First-principles data

formula; case; method; remark; result
amorphous SiO2 with 4.1 OH per nm², carrying the product of O-H* + Ru(EtCp)(dmpd) → O-Ru(EtCp)* + Hdmpd; reaction Ru(EtCp)* + H2 → RuH(EtCp)* + H* (with that H on an atom that held the fragment), A = 1.45 nm², P = 10 Pa; transition-state theory on optB88-vdW//r2SCAN+rVV10; "not checked against measurements; one patch of a glass that a learned potential made; the precursor's own reaction is doubtful; the product can fall back, so it assumes a further step that takes 1 s; the product is barely a minimum; the reference surface isn't in its lowest form; the reference surface relaxed to a lower form; the slab has a lower form"; "base-10 logarithm of the per-site net rate in s⁻¹ at 150 °C, assuming no competing reactions -18.2; base-10 logarithm of the per-site net rate in s⁻¹ at 250 °C, assuming no competing reactions -16.8; base-10 logarithm of the per-site net rate in s⁻¹ at 350 °C, assuming no competing reactions -15.8; base-10 logarithm of the per-site net rate in s⁻¹ at 450 °C, assuming no competing reactions -15.1"
non-crystalline Si₃N₄ with 4.3 surface NH₂ and 4.3 surface NH per square nanometer; "reaction [C5H7O2]* + Hf(OiPr)4 → OiPr* + [C5H7O2]Hf(OiPr)3 (Hf(OiPr)4 = tetraisopropoxohafnium) at a full inhibitor layer of acetylacetone (enol) (bound by Hacac + NH2* → C5H7O2* + NH3; 3.4 per nm²), A = 1.16 nm², P = 10 Pa"; transition-state theory on HSE06-D3(BJ)//r2SCAN+rVV10; "not checked against measurements; crowded by its periodic images; from a constrained structure, not a true saddle; its edge-sharing tetrahedra may be unusually reactive; one patch of a glass that a learned potential made; the final products' energy is unknown; the slab has a lower form; with estimated vibrations"; "base-10 logarithm of the per-site net rate in s⁻¹ at 150 °C, assuming no competing reactions -62.4; base-10 logarithm of the per-site net rate in s⁻¹ at 250 °C, assuming no competing reactions -51.6; base-10 logarithm of the per-site net rate in s⁻¹ at 350 °C, assuming no competing reactions -44.3"